Within r2SCAN on HSE06 geometries, a carbon–silicon divacancy ($\mathrm{Va_{C}}$–$\mathrm{Va_{Si}}$) in 4H-carborundum (4H polytype, charge -3, spin 1/2, on the hexagonal site of C and the quasi-cubic site of Si, about Cs symmetry, nucleus: C with 4 Si at 1.87 to 1.91 Å, 1.87 Å from the atom with the most spin) (remark: in a test radical the isotropic part was over 25% off the all-electron value) is found to have an isotropic HFCC for ¹³C of 13.0 MHz and an axial component b of the carbon-13 hyperfine tensor (A∥ = a + 2b) of 3.30 MHz.